Simulation summary

1. amorphous Si52H48 at 1.769 g/cm³: r²SCAN+rVV10 (remark: a learned potential made the glass) Young modulus 45.9 GPa, average bond length 2.338 Å, formation energy per atom 0.163 eV atom⁻¹, pressure P 1.5 GPa